When RbCeNiF6 (P-31c) is calculated with r2SCAN+U, the average Rb Bader charge is 0.93 e, the average Ce Bader charge is 2.32 e, the average Ni Bader charge is 1.48 e and the average F Bader charge is -0.79 e.